SnInTa6 [No. 200], neutral Sn-site vacancy, 32-atom cell by DFT-PBE -> mean outward shift of the defect site's first shell of neighbours -0.087 Å, largest shift of a host atom 0.095 Å
CdPb3Te4 [No. 166], neutral Pb-on-Te antisite defect (next to 6 Pb), 32-atom cell by DFT-PBEsol -> mean outward shift of the defect site's first shell of neighbours -0.043 Å, largest shift of a host atom 0.051 Å
CoCu [P-6m2], neutral Cu vacancy, 36-atom cell by DFT-PBEsol -> mean outward shift of the defect site's first shell of neighbours -0.033 Å, largest shift of a host atom 0.042 Å
TaMoS2Se2 [No. 187], neutral Se-on-S antisite defect, 24-atom cell by PBE+D3(BJ) -> mean outward shift of the defect site's first shell of neighbours 0.054 Å, largest shift of a host atom 0.056 Å
GaAlP2 [P-4m2], neutral Al-on-Ga antisite, 32-atom cell by DFT-PBE -> mean outward shift of the defect site's first shell of neighbours -0.006 Å, largest shift of a host atom 0.006 Å
Ge2SiC [No. 156], neutral C-site vacancy, 36-atom cell by DFT-r2SCAN -> mean outward shift of the defect site's first shell of neighbours -0.251 Å, largest shift of a host atom 1.546 Å
Cs2MnNiI6 [P-3m1], neutral I vacancy, 30-atom cell by DFT-PBE -> mean outward shift of the defect site's first shell of neighbours 0.374 Å, largest shift of a host atom 0.503 Å
AlBNSb [R3m], neutral B vacancy, 28-atom cell by DFT-PBEsol -> mean outward shift of the defect site's first shell of neighbours 0.232 Å, largest shift of a host atom 0.232 Å
wurtzite SiC, neutral C-on-Si antisite defect, 36-atom cell by DFT-PBEsol -> mean outward shift of the defect site's first shell of neighbours -0.217 Å, largest shift of a host atom 0.219 Å
SnGe3Si2N8 [No. 6], neutral Ge-site vacancy (site 1 of 3), 28-atom cell by DFT-PBE -> mean outward shift of the defect site's first shell of neighbours -0.011 Å, largest shift of a host atom 0.337 Å
In2CN [No. 166], neutral N-site vacancy, 28-atom cell by DFT-PBE -> mean outward shift of the defect site's first shell of neighbours 0.138 Å, largest shift of a host atom 0.138 Å
Al2GaInO6 [No. 146], neutral Al-site vacancy (site 2 of 2), 40-atom cell by DFT-PBE -> mean outward shift of the defect site's first shell of neighbours 0.207 Å, largest shift of a host atom 0.264 Å
Sn2CdMgO6 [No. 146], neutral Cd-on-Mg antisite defect, 40-atom cell by DFT-r2SCAN -> mean outward shift of the defect site's first shell of neighbours 0.108 Å, largest shift of a host atom 0.163 Å
Cd2Zn3S5 [Cm], neutral Zn vacancy (site 1 of 3), 30-atom cell by DFT-PBE -> mean outward shift of the defect site's first shell of neighbours 0.039 Å, largest shift of a host atom 0.232 Å
Ta3SiC4 [No. 215], neutral Ta-site vacancy, 32-atom cell by DFT-PBEsol -> mean outward shift of the defect site's first shell of neighbours 0.204 Å, largest shift of a host atom 0.210 Å
Ge2SiN4 [Cc], neutral N vacancy (site 2 of 4), 28-atom cell by DFT-r2SCAN -> mean outward shift of the defect site's first shell of neighbours -0.071 Å, largest shift of a host atom 0.247 Å